MgZnSe2 [P-4m2], O_Se, ordered alloy by DD-RSH-CAM → nearest-neighbour distance dNN of O (neighbour: Se), charge +2 1.80 Å, distance of the O atom from the lattice site, charge +2 1.23 Å, nearest-neighbour distance dNN of O (neighbour: Mg), charge 0 2.02 Å, distance of the O atom from the lattice site, charge 0 0.04 Å